1. In3NAs2 (P3m1, No. 156), carbon-on-nitrogen substitution (C_N), 1 in 4: PBEsol substitution energy 1.8 eV
2. AgAl (P-6m2, No. 187), (11-20) surface, 5.8 Å film: PBEsol work function 4.1 eV
3. sodium bismuth sulfide (R-3m, No. 166), neutral interstitial sulfur (S_i), 28-atom cell, from the pure elements: SevenNet-l3i5 (machine-learned potential) formation energy 1.1 eV
4. In2O2ClBr (Pmm2, No. 25): PBE+D3(BJ) volume 21 Å³ per atom
5. GdScSi2 (Amm2, No. 38): PBE volume 20 Å³ per atom
6. RuAl, (110) film, about 12 Å thick, with Ti for the outermost Al: PBE density of states within about 0.2 eV of the Fermi level 0.622 states/eV per atom
7. GaAl4As5 (I-4, No. 82), (100) surface, 18.0 Å film: PET-MAD-S 1.6+D3(BJ) (machine-learned potential) surface energy 1.6 J/m²
8. LiNiZn2 (Fm-3m, No. 225), tungsten-on-lithium substitution (W_Li), 25% W: PBEsol density of states within about 0.4 eV of the Fermi level 0.439 states/eV per atom
9. K4Ag2SbBi (Amm2, No. 38): PBE lattice constant a 6.416 Å, lattice constant b 10.68 Å, lattice constant c 8.402 Å, density 4.055 g/cm³, mean distance to the nearest neighbour 3.185 Å, mean distance from K to its 15 nearest neighbours 3.963 Å
10. NiZnSn2 (P-3m1), (10-10) surface, 3.6 Å film: PBEsol mean distance to the nearest neighbour 2.516 Å, distance between the film's outermost nuclei 1.907 Å, shortest distance between two atoms 2.489 Å
11. ZrTaAlC (P-3m1, No. 164), neutral vacancy on the zirconium sublattice (V_Zr), 32-atom cell, from the pure elements: PBE (remark: doubtful) formation energy 5.4 eV
12. wurtzite silicon carbide, indium-on-silicon substitution (In_Si), 1 in 18: PBEsol calculated widest gap near the Fermi level 2.038 eV, calculated gap between filled and empty levels 0.000 eV; vs experiment: undoped SiC (2H, P63mc): band gap 3.2 eV
13. CoPt2NiSi2 (R3m, No. 160), (11-20) surface, 7.7 Å film: PBE mean distance to the nearest neighbour 2.295 Å, distance between the film's outermost nuclei 5.773 Å, shortest distance between two atoms 2.250 Å
14. Ge3C (P3m1), (11-20) surface, 7.2 Å film: LDA electron affinity 4.4 eV
15. InGa2Al2Sb5 (R3m, No. 160), (11-20) surface, 4.5 Å film: PBE electron affinity 3.8 eV
16. InAlS3 (Cm, No. 8): PET-OMAD-S (machine-learned potential) bulk modulus 66 GPa
17. tungsten mononitride (P6_3/mmc, No. 194), tin-on-tungsten substitution (Sn_W) (site 1 of 2), 1 in 16: PBEsol density of states within about 0.4 eV of the Fermi level 0.371 states/eV per atom
18. zinc diphosphide, slab model of the (001) surface, about 14 Å thick, with Sb for the outermost P: PBE+D3(BJ) ionization energy 4.4 eV
19. iron diantimonide, slab model of the (001) surface, about 8 Å thick: AM05 magnetic moment 0.5 μB per atom
20. HfSn2SSe5 (Cm, No. 8), nanosheet, 1 layer: PBE+D3(BJ) (remark: doubtful) electron affinity 5.5 eV
21. ZrTiSi4 (Pm, No. 6): MACE-MPA-0 (machine-learned potential) volume 16 Å³ per atom
22. W2MoS6 (Cm, No. 8): HSE06@PBE calculated smallest direct gap 2.137 eV
23. CdPbSeTe (P3m1, No. 156), (11-20) surface, 9.2 Å film: HSEsol calculated band gap 1.9 eV
24. InAl2P3 (P3m1), Pb substituting for Al (site 2 of 2), 1 in 8: PBEsol lattice constant a 4.011 Å, lattice constant c 9.782 Å, mean distance from the doped site to its 4 nearest neighbours 2.673 Å, change in volume per atom 3.131 %